r2SCAN on HSE06 geometries gives the complex formed by a C-for-Al substitution and an Al vacancy defect (C_Al–Vac_Al) in α-Al2O3 [R-3c, rhombohedral] (charge +2, spin 2, about C1 symmetry, nucleus: O with 4 Al at 1.87 to 2.00 Å, 4.9 Å from the atom with the most spin) (remark: the ground state is unsure) an e²qQ/h for ¹⁷O of 3.11 MHz and an atomic spin population (Voronoi partitioning) of 0.153 electrons.
r2SCAN on HSE06 geometries gives an Al-for-Si substitution (Al_Si) in alpha-quartz SiO2 (charge +1, spin 1, about C2 symmetry, nucleus: O with 1 Si at 1.60 Å and 1 Al at 1.67 Å, 2.79 Å from the atom with the most spin, mean of 2 alike) (remark: HSE06, which gave the structure, may spread the hole too far) an e²qQ/h for ¹⁷O of -2.40 MHz and an atomic spin population (Voronoi partitioning) of 0.155 electrons.
r2SCAN on HSE06 geometries predicts that the complex formed by the O self-interstitial and the O self-interstitial (O_i–O_i) in monoclinic Ga2O3 (charge +1, spin 1/2, about C1 symmetry, nucleus: O with 1 O at 1.43 Å and 2 Ga at 1.89 to 1.94 Å, 2.46 Å from the atom with the most spin) (remark: this charge is never the stable one) has an e²qQ/h for ¹⁷O of -15.3 MHz and an atomic spin population (Voronoi partitioning) of 0.027 electrons.
r2SCAN on HSE06 geometries predicts that the complex formed by a F-for-O substitution and a Mg-for-In substitution (F_O–Mg_In) in bixbyite In2O3 [Ia-3, cubic] (charge +1, spin 1/2, on the In site with 6 O at a mean 2.18 Å, about C1 symmetry, nucleus: O with 2 In at 2.19 to 2.29 Å and 1 Mg at 2.22 Å, with the most spin) has an e²qQ/h for ¹⁷O of -11.6 MHz and an atomic spin population (Voronoi partitioning) of 0.685 electrons.
r2SCAN on HSE06 geometries predicts that the complex formed by a Si-for-Hf substitution and the O self-interstitial (Si_Hf–O_i) in monoclinic HfO2 [P21/c, monoclinic] (charge -1, spin 1/2, about C1 symmetry, nucleus: O with 1 O at 1.98 Å and 3 Hf at 2.14 to 2.16 Å, with the most spin) (remark: this charge is never the stable one) has an e²qQ/h for ¹⁷O of -5.57 MHz and an atomic spin population (Voronoi partitioning) of 0.444 electrons.
r2SCAN on HSE06 geometries gives Cu on Ti's site in anatase TiO2 [I41/amd] (charge +1, spin 2, about Cs symmetry, nucleus: O with 2 Ti at 1.89 to 1.96 Å and 1 Cu at 1.95 Å, 1.95 Å from the atom with the most spin, mean of 2 alike) (remark: a lower, rearranged state exists) an e²qQ/h for ¹⁷O of -3.81 MHz and an atomic spin population (Voronoi partitioning) of 0.163 electrons.
r2SCAN on HSE06 geometries predicts that an Al-for-Zr substitution (Al_Zr) in HfZrO4 [Pc, monoclinic] (polar orthorhombic phase, Hf and Zr in alternate (001) planes, charge +1, spin 1, about C1 symmetry, nucleus: O with 2 Zr at 2.00 to 2.25 Å and 1 Hf at 2.13 Å, 2.69 Å from the atom with the most spin) (remark: a lower, rearranged state exists) has an e²qQ/h for ¹⁷O of 1.50 MHz and an atomic spin population (Voronoi partitioning) of 0.058 electrons.
r2SCAN on HSE06 geometries gives the complex formed by a Mg-for-Zn substitution and a Zn vacancy defect (Mg_Zn–Vac_Zn) in ZnO (charge -1, spin 1/2, about Cs symmetry, nucleus: O with 4 Zn at 1.96 to 1.99 Å, 3.01 Å from the atom with the most spin, mean of 2 alike) an e²qQ/h for ¹⁷O of -0.54 MHz and an atomic spin population (Voronoi partitioning) of 0.038 electrons.